Simulation summary

Calculations on a substrate-free HfO2 film 5 cation layers thick, cut parallel to the (-111) plane of the monoclinic P21/c crystal (with 6 H2O taken up on each face per 44 Å² cell) with r2SCAN+rVV10 (remark: not checked against measurements; some molecules are loosely bound and turn easily; sensitive to the arrangement of H) yield an ionisation energy minus that of the adsorbate-free film (taken from the bulk valence band edge, mean of both sides) of -1.73 eV.
Calculations on a slab model of the antipolar orthorhombic Pbca ZrO2 (100) surface (free-standing, 6 cation layers) (indexed on a 10.1 × 5.3 × 5.1 Å cell, with 2 HCl taken up on each face per 27 Å² cell) with r2SCAN+rVV10 (remark: not checked against measurements; the bare film is only metastable; sensitive to the arrangement of H) yield an ionisation energy minus that of the adsorbate-free film (taken from the bulk valence band edge, mean of both sides) of 1.09 eV.